| Compound | Space group | System | Method | Result | experiment |
|---|---|---|---|---|---|
| t-Se | - | +2% [0001] uniaxial strain | MVS | calculated band gap 1.34 eV | unstrained Se (P3121): band gap 1.8 eV (0 K) |
| Mg2CdZnTe4 | P-4m2 | - | SCAN | electron band mass 0.15 m_0 | - |